Within MS-PBEl, a V_{Mg}^× center (site 2 of 3) in SrMg5 intermetallic (#123) (periodic cell with 54 atoms) is found to have a D(E) averaged from about 0.4 eV below to about 0.4 eV above EF of 0.497 states/eV per atom. Ta2Co intermetallic (#140) was studied in HSEsol, where its D(E) averaged from about 0.4 eV below to about 0.4 eV above EF equals 0.636 states/eV per atom. Within HSEsol, a neutral vanadium-on-titanium antisite defect in TiV2Ru intermetallic (#216) (periodic cell with 32 atoms) is found to have a D(E) averaged from about 0.4 eV below to about 0.4 eV above EF of 0.907 states/eV per atom. Pt3In8Ga intermetallic (#221) was studied in rMS-RPBEl, where its D(E) averaged from about 0.4 eV below to about 0.4 eV above EF equals 0.336 states/eV per atom.